{"formula": "Mn_1 on monolayer MoTe2", "xc": "HSE06+D3(BJ)//r2SCAN+rVV10", "remark": "the same calculation in r2SCAN+rVV10 missed its lab check on metal adatoms", "atomic adsorption energy with respect to the isolated atom (negative means binding) [eV]": -0.941}